Simulation summary

crystal, space group, system, functional, remark, work function Φ [eV]
Ag3MnS4, #121, "(100) surface, d_slab = 14.0 Å", HSE12s, doubtful: this k-mesh is coarse for a metal, 6.16
CoNi3Pt, #160, "(11-20) surface, d_slab = 6.4 Å", HSE, -, 4.43
As2Pd8Pt, #12, "(110) surface, d_slab = 11.5 Å", GGA-PBEsol, -, 4.80
Fe2PdTi3, -, "thin (110)-oriented layer, ≈8-Å-thick layer with the outermost Fe substituted by Co, indices in the ordered crystal's lattice basis", HSE, -, 4.29
AgLaZn2, #225, "(110) surface, d_slab = 7.2 Å", HSE, -, 3.29
WRu5Al4, P4/mmm, "(101) surface, 11.7 Å film", GGA-PBEsol, -, 4.08
Hf2IrPd, #63, "(010) surface, d_slab = 9.6 Å", optB88-vdW, -, 4.15
Tl2HgSiTe4, I-42m, "(001) surface, 17.5 Å film", GGA-PBEsol, -, 5.09
LaPtAuAl2, -, "(100) film, about 9 Å thick (on the ordered crystal's own axes), with Ga for the outermost Al", r²SCAN, -, 3.93
GaPd2SbTi2, #122, "(110) surface, d_slab = 6.4 Å", r²SCAN, -, 4.17
ScSnZn, #62, "(010) surface, d_slab = 4.3 Å", r²SCAN+SOC, -, 4.31
GaNi2Ti2, #127, "(100) surface, d_slab = 10.0 Å", HSE12s, -, 3.77